compound & space group & case & functional & remark & electronic DOS in a window of about ±0.4 eV centered on the Fermi energy [states/eV per atom] \\
\hline
Ba3Sr & Fm-3m & neutral Sr vacancy, 32-atom cell & DFT (PBEsol) & - & 1.532 \\
L12 PtAu3 & Pm-3m & Zn substituting for Pt, 1 in 8 & DFT (PBEsol) & - & 0.361 \\
Ta2AsP & Imm2 & neutral V_Ta (next to 4 As and 2 P), simulation box of 36 atoms & DFT (PBEsol) & - & 0.362 \\
Pd4GeSi3 & R3 & Sn_Ge, on 1 of 4 sublattice sites & r2SCAN meta-GGA & - & 0.353 \\
Cu3AsSe4 & I-42m & Sn_As, on 1 of 4 sublattice sites & r2SCAN meta-GGA & - & 0.358 \\
SnGe & R-3m & P_Ge, P doping level: 12.5% & DFT (PBEsol) & - & 0.171 \\
V3Si & P42/mmc & Ta_V (next to 4 Si and 10 V), 8.33% Ta-doped, under +1.5% (001) epitaxial strain & DFT (PBEsol) & doubtful: the average over energy may be far from the value at the Fermi level itself, and can even change the other way & 1.126 \\
HfNbS4 & P-3m1 & Bi_S (next to 3 Nb), Bi doping level: 6.25% & rev-vdW-DF2 & - & 0.347 \\